Computed values

Task: estimate the PBEsol result for the band of the wag of SiH2 bonded to two Ge (one mode per cell) at the reacting site after the step SiH2(g) → SiH2* (at the two atoms of one dimer (bare Ge and bare Ge)) on clean Si(001)-(2×1) surface (cell area 2.4 nm²) (remark: not checked against measurements; the product may have lower forms; rough, from few k-points).
Answer: infrared intensity (per cell, summed over both in-plane directions) 31 km/mol

Task: estimate the r2SCAN result for H at a vacancy trap on the C sublattice of tantalum monocarbide [Fm-3m, #225] (H coordinated by 6 Ta) (remark: rough, from a coarse k-mesh).
Answer: relaxation volume -1.4 Å³

Task: estimate the r2SCAN+rVV10 result for a C atom (in C2H8NSi; bonded to 3 H and N; one of 2 alike) of the adsorbed product of the step O-SiH(NMe2)2* → O-SiH2(NMe2)* + MeN=CH2 (earlier: SiH(NMe2)3 binds at O-H and loses NMe2 as HNMe2) on α-cristobalite SiO2(101) with 4.9 single silanols per nm² (coverage 0.61 per nm²) (remark: the product may have lower forms).
Answer: shortest bond length C-H 1.09 Å, longest bond length C-H 1.10 Å, bond length C-N 1.47 Å and height above the adsorbate-free surface's top heavy atom 1.7 Å

Task: estimate the RPBE on r2SCAN+rVV10 geometries result for a shorted capacitor of wurtzite Al0.67Sc0.33N (0001) between Al(111) electrodes (8 cation planes thick, ordered alloy with zigzag chains of the rarer cation, fcc Al strained to fit the film, abrupt single-domain model, with 1/3 N removed for each outermost cation at its top interface, polarized toward the top interface) (remark: the same calculation in HSE06 missed its lab check; an electrode reconstructed).
Answer: electron barrier (interface that the polarization points away from) 0.75 eV, electron barrier (interface that the polarization points toward) 0.42 eV, hole barrier (interface that the polarization points away from) 2.14 eV and hole barrier (interface that the polarization points toward) 2.46 eV

Task: estimate the RPBE//rev-vdW-DF2 result for NH2 adsorbed on Ru(0001) precovered with 1.3 (Cp) per nm² (1.59 nm² cell) (remark: the same calculation in rev-vdW-DF2 missed its lab check on clean surfaces; the clean surface's cell may differ in width).
Answer: change in adsorption energy from the clean surface (positive if weaker) 0.08 eV

Task: estimate the r2SCAN result for an O atom (neighbours Ga at 1.90 Å (which has 4 O), Zn at 1.96 Å (3 O), Zn at 2.03 Å (5 O), Zn at 2.07 Å (3 O); 2.93 Å from the defect) at an O vacancy (charge 0; the missing O was bonded to 1 Ga and 3 Zn; nearest metals Ga at 1.6 Å, Zn at 1.6 Å, Zn at 1.9 Å, Zn at 2.5 Å and Zn at 3.3 Å) in a-In–Ga–Zn–O with cation ratio In:Ga:Zn = 1:3:6 (remark: such values missed their lab check; a learned potential made the glass).
Answer: quadrupole coupling C_Q of ¹⁷O 3.13 MHz and field-gradient asymmetry η 0.74

Q: What does r2SCAN+rVV10 give for the band of the bend of OH bonded to two Hf (mixed with the Hf-O stretch of OH bonded to two Hf; the 4th highest in wavenumber of 5 such; one mode per cell) at the reacting site before the step O-H* + O-HfCl3* → (O)2HfCl2* + HCl (earlier: HfCl4 binds at O-H and loses Cl as HCl) on (-111) facet of monoclinic HfO2 hydroxylated to 2.3 terminal and 2.3 bridging OH sites per nm² (cell area 1.3 nm²) (remark: less sure, as it couples to atoms that were held)?
A: The share of the named motion in the band is 50 %.

Q: What does ωB97X-D3(BJ) give for gaseous Bi(OH)2⁺ (singlet, cation of: dihydroxobismuth)?
A: The shortest Bi-O distance (center to ligand) is 1.964 Å, the longest Bi-O distance (center to ligand) is 1.981 Å and the O-Bi-O angle is 93 degrees.